DFT results

formula & symmetry & system & theory & closest manganese–nitrogen distance, charge state +2 [angstrom] & magnitude of the Mn displacement from its lattice site for defect charge +2 [angstrom] & closest manganese–nitrogen distance, charge state +1 [angstrom] & magnitude of the Mn displacement from its lattice site for defect charge +1 [angstrom] & closest manganese–nitrogen distance, charge state 0 [angstrom] & magnitude of the Mn displacement from its lattice site for defect charge 0 [angstrom] \\
\hline
InAl7N8 & Cm & Mn on Al's site, an ordered alloy, on the 4b site with 4 N neighbours at a mean 1.90 Å & r2SCAN & 1.79 & 0.02 & 1.85 & 0.03 & 1.92 & 0.02 \\